Computed values

According to GGA-PBEsol, ordered Sc0.5Al0.5N in No. 166 (7.5 GPa) (remark: without LO-TO splitting) has a top optical phonon of 706 cm⁻¹.
According to HISS, SnPtLi2 in No. 216 (remark: without LO-TO splitting) has a top optical phonon of 395 cm⁻¹.
At the r²SCAN level, Nb3N in No. 187 (same cell size and shape as Re3N) (remark: without LO-TO splitting) shows a top optical phonon of 731 cm⁻¹.
At the HSE level, A15 AlMo3 (remark: without LO-TO splitting) shows a top optical phonon of 359 cm⁻¹.
According to r²SCAN, ordered Cd0.5Zn0.5Te in No. 26 (applied [100]–[001] shear of +1.5%) (remark: without LO-TO splitting) has a top optical phonon of 176 cm⁻¹.
According to HSE, Y2CuZnAs2O2 in P-4m2 (+2.4% biaxial strain in the (110) plane) (remark: without LO-TO splitting) has a top optical phonon of 544 cm⁻¹.
At the GGA-PBEsol level, LiMgTe2 in No. 38 (remark: without LO-TO splitting) shows a top optical phonon of 306 cm⁻¹.
According to GGA-PBEsol, Cs2PoI6 in No. 87 ((001) in-plane biaxial strain of +4.5%) (remark: without LO-TO splitting) has a top optical phonon of 139 cm⁻¹.